{"compound": "silanol-terminated SiO₂(101) in the α-cristobalite structure, α_OH = 4.9 OH/nm² (single silanols only)", "system": "reaction O-Hf(NEt2)3* + NH3 → O-Hf(NH2)(NEt2)2* + HNEt2 (co-reactant's ligand exchange; following O-H* + Hf(NEt2)4 → O-Hf(NEt2)3* + HNEt2; the grafted Hf is bonded to one O and one OH of the surface), 1.63 nm² supercell", "method": "r²SCAN+rVV10", "q_B(reacting Hf, TS) [e]": 2.54, "q_B(reacting H, TS) [e]": 0.48}